Sr2Pt3PdAl4 (space group P-4m2) by rSCAN => average DOS within approximately ±0.4 eV of the Fermi level 0.465 states/eV per atom